Simulation summary

Q: What does MACE-MPA-0 (machine-learned potential) give for TaRh3Co3Al (No. 38) (+1.5% shear strain between [001] and [010])?
A: The energy difference ΔE with respect to the unstrained lattice is 0.757 meV atom⁻¹ and the τ is 1.210 GPa.